Computed values

Crystal, System, Functional, Remark, Enthalpy at 298 K relative to the separated reactants [kJ/mol]
product complex of the gas-phase protolysis Ti(N(CH3)2)2Cl2 + CH3OH → Ti(N(CH3)2)(CH3O)Cl2 + HN(CH3)2, 2S+1 = 1, PBE0-D3(BJ)//ωB97X-D3(BJ), not checked against measurements, -108.2
reactant complex of the gas-phase abstraction Co(tmeda)Cl2 + OH → Co(CH3N(CH2)CH2CH2N(CH3)CH3)Cl2 + H2O, triplet; tmeda: tetramethylethylenediamine, r²SCAN-D4//ωB97X-D3(BJ), not checked against measurements; spin-contaminated, -182.1
intermediate of the gas-phase ligand exchange Ir(Me-amd)(CO)2 + SiH3N(CH3)2 → Ir(N(CH3)2)(CO)2 + SiH3N(C(CH3)(NCH3))(CH3), "singlet, with both the old and the new bonds; Me-amd: N,N'-dimethylacetamidinate", ωB97M-V//ωB97X-D3(BJ), not checked against measurements, -12.7
the reactant complex of the gas-phase abstraction Zn(C2H5)2 + CH3 → Zn(C2H4)(C2H5) + CH4, doublet, ωB97M-V//ωB97X-D3(BJ), not checked against measurements, -11.9
reactant complex (RC) of the protolysis Zr(NH2)F3(g) + NH3(g) → Zr(NH2)2F2(g) + HF(g), 2S+1 = 1, PW6B95-D3(BJ)//ωB97X-D3(BJ), not checked against measurements, -78.2
reactant complex of the gas-phase oxidative addition Ir(C2H4)(acac) + SiH2Cl2 → IrH(SiHCl2)(C2H4)(acac), singlet; acac: acetylacetonate, r²SCAN-D4//ωB97X-D3(BJ), not checked against measurements, -200.7
reactant complex of the gas-phase ligand exchange RhCl3 + Si(CH3)3(N(CH3)2) → Rh(N(CH3)2)Cl2 + SiCl(CH3)3, 2S+1 = 1, ωB97M-V//ωB97X-D3(BJ), not checked against measurements; a ground state's spin is unsure, -183.8
product complex of the gas-phase protolysis Cu(P(CH3)3)Cp + HCOOH → Cu(P(CH3)3)(HCOO) + CpH, 2S+1 = 1, r²SCAN-D4//ωB97X-D3(BJ), not checked against measurements, -57.8
reactant complex of the gas-phase abstraction Al(CH3CH(CH3)O)(CH3)2 + CF3 → Al(CH3CH(CH3)O)(CH2)(CH3) + CHF3, in the doublet electronic state, PW6B95-D3(BJ)//ωB97X-D3(BJ), not checked against measurements, -16.4
product complex of the gas-phase ligand exchange Pt(acac)2 + SiH2Cl2 → PtH(acac) + SiHCl2OC(CH3)(CHC(CH3)(O)), singlet; acac: acetylacetonate, r²SCAN-D4//ωB97X-D3(BJ), not checked against measurements, -69.2
"post-reactive complex for Ti(CH3)I3 + Al(CH3)3 → Ti(CH3)2I2 + Al(CH3)2I (ligand exchange, gas phase)", 2S+1 = 1, PBE0-D3(BJ)//ωB97X-D3(BJ), not checked against measurements, -54.4
pre-reactive complex in the gas-phase reaction of InCl3 with CH3C(O)OH forming In(CH3C(O)O)Cl2 and HCl, 2S+1 = 1, ωB97M-V//ωB97X-D3(BJ), not checked against measurements, -108.9